DFT results

Within r2SCAN meta-GGA, Pt3Tl2 (P63/mmc, No. 194) is found to have a formation enthalpy of -0.16 eV per atom.